Computed values

BiSb in R3m, (11-20) surface, 8.9 Å film | PBE | electron affinity: 4.18 eV
CsGaS2-mC16 in C2/c, (001) surface, 11.1 Å film | PBE+D3(BJ) | electron affinity: 2.58 eV
SnPbSSe (11-20) in R3m, 4.2 Å thick film | revTPSS | electron affinity: 3.24 eV
vacancy-ordered double perovskite caesium hexachloroplumbate(IV), (110) facet, 3.8 Å thick film | HSE06@PBE | electron affinity: 5.25 eV
Al2TeSe, As on the Te site (As(Te)) (site 3 of 3) in a sheet, x_As = 16.7% | PBE+D3(BJ) | electron affinity: 4.96 eV
Ga2AsP (010) in Cm, 17.6 Å thick film | PBE+D3(BJ) | electron affinity: 3.83 eV
ZrGeTe4 in Cmc21, (110) surface, 11.5 Å film | HSE06@PBE | electron affinity: 3.86 eV
BiSbSeTe2, two-dimensional structure | r²SCAN | electron affinity: 4.44 eV